Calculated properties

When the (112̄0) surface of Sr₂PdAl (R3m) (8.7 Å thick) is calculated with HSE06 hybrid DFT (remark: doubtful: it includes the strain energy of another functional's geometry), the surface energy is 0.61 J/m².